Simulation summary

Task: estimate the LAK on r2SCAN geometries result for AlN (P63mc) with As on 2.78% of the N sites (1.3×10²¹ cm⁻³) (periodic array of neutral dopants, at the undoped r2SCAN lattice, no spin-orbit coupling) (remark: not checked against measurements).
Answer: CBM shift upon doping, with host-core alignment -0.038 eV, spectral weight PKm(k) of the conduction band edge state 89 % and As share of the CB edge 0.7 %

Q: What does HSE06 on r2SCAN geometries give for 4H-SiC (P63mc) doped with 7.6×10²⁰ cm⁻³ In (1.56% of the Si sublattice) (neutral dopant in a periodic supercell, hexagonal site with 4 C neighbors, undoped r2SCAN lattice parameters, 3m site symmetry, without SOC) (remark: not checked against measurements; another form is close in energy, and other methods may prefer it; its carriers are neither clearly free nor bound)?
A: The CBM shift upon doping, with host-core alignment is 0.048 eV, the spectral weight PKm(k) of the conduction band edge state is 98 %, the In share of the CB edge is 0.9 % and the exchange splitting of the conduction band minimum (minority minus majority spin) is 0.005 eV.

Task: estimate the TASK on r2SCAN geometries result for BP (F-43m) with O on 6.25% of the P sites (2.7×10²¹ cm⁻³) (periodic array of neutral dopants, at the undoped r2SCAN lattice, site symmetry 3m, no spin-orbit coupling) (remark: not checked against measurements).
Answer: CBM shift upon doping, with host-core alignment 0.084 eV, spectral weight PKm(k) of the conduction band edge state 67 %, O share of the CB edge 3.4 % and exchange splitting of the conduction band minimum (minority minus majority spin) -0.320 eV